Computed values

bare (010)-oriented β-Ga₂O₃ surface, surface Ga atom (bonded to 3 O, and to Cl of the adsorbate; 0.1 Å below the adsorbate-free surface's top heavy atom; Ga-O 1.80 to 1.88 Å, Ga-adsorbate Cl 2.27 Å) beside reacted SiHCl3 (split into Cl2HSi (on Ga and O) and Cl (on Ga)), adsorbed at an areal density of 0.73/nm²; HSE06 ΔSCF on r²SCAN+rVV10 geometries (remark: its lab check passed, but had no case like this; the surface is metastable, as it has a lower form; its calibration, in a metal, may not carry over; other products may be lower); core-level Ga 2p3/2 binding energy (from the vacuum level of the adsorbate-free surface, calibrated to one measured line) 1124.19 eV
pristine GaN (101̄0) facet, surface Ga atom (bonded to 3 N, and to F of the adsorbate; 0.1 Å below the adsorbate-free surface's top heavy atom; one of 2 alike) beside the adsorbed product of the step WF6 → WF5* + F*, adsorbed at an areal density of 1.01/nm²; HSE06 ΔSCF on r²SCAN+rVV10 geometries (remark: its lab check passed, but had no case like this; its calibration, in a metal, may not carry over; the product may have lower forms); core-level Ga 2p3/2 binding energy (from the vacuum level of the adsorbate-free surface, calibrated to one measured line) 1122.08 eV
amorphous InGaZnO4 with 6.9 OH per nm², surface Ga atom (bonded to 3 O, and to N of the adsorbate; 1.1 Å below the adsorbate-free surface's top heavy atom) beside intact adsorbed SiH2(NHtBu)2, coverage 0.43 per nm²; HSE06 ΔSCF on r²SCAN+rVV10 geometries (remark: its lab check passed, but had no case like this; one small patch, and a learned potential made the glass; the surface is metastable, as it has a lower form; its calibration, in a metal, may not carry over; a bond of the surface opens); core-level Ga 2p3/2 binding energy (from the vacuum level of the adsorbate-free surface, calibrated to one measured line) 1122.39 eV
hydroxylated m-HfO₂(1̄11) with 2.3 terminal OH, 2.3 bridging OH and 2.3 H₂O per nm², Ga atom (in C2H6Ga; bonded to 2 C, and to 2 O of the surface) of the adsorbed product of the step O-H* + GaMe3 → O-GaMe2* + CH4, adsorbed at an areal density of 0.76/nm²; r²SCAN ΔSCF on r²SCAN+rVV10 geometries (remark: its lab check passed, but had no case like this; its calibration, in a metal, may not carry over; the product may have lower forms); core-level Ga 2p3/2 binding energy (from the vacuum level of the adsorbate-free surface, calibrated to one measured line) 1121.84 eV
pristine GaAs (110) facet, surface Ga atom (bonded to 3 As, and to S of the adsorbate; 0.2 Å below the adsorbate-free surface's top heavy atom) beside the adsorbed product of the step H2S → SH* + H* (H2S dissociates at a bond to H), adsorbed at an areal density of 0.74/nm²; HSE06 ΔSCF on r²SCAN+rVV10 geometries (remark: its lab check passed, but had no case like this; its calibration, in a metal, may not carry over; the product may have lower forms); core-level Ga 2p3/2 binding energy (from the vacuum level of the adsorbate-free surface, calibrated to one measured line) 1121.77 eV
bare Ta(110), Ga atom (in CH3Ga; bonded to C, and to 3 Ta of the surface) of reacted GaMe3 (split into CH3Ga (on Ta) and 2 × CH3 (on Ta)), coverage 0.81 per nm²; PBEsol ΔSCF on r²SCAN+rVV10 geometries (remark: its lab check passed, but had no case like this; its calibration, in a metal, may not carry over; other products may be lower); core-level Ga 2p3/2 binding energy (from the Fermi level, calibrated to one measured line) 1116.02 eV